Calculated properties

We ran r2SCAN on a Rh interstitial in monoclinic hafnia (net magnetization 0 μB (q = +3), 1 μB (q = +2)) (remark: a lower electronic state was found; the host also self-traps holes; such energies were too low in their lab check) and found that its vertical photoionization energy (hole release from charge +3) is 2.67 eV.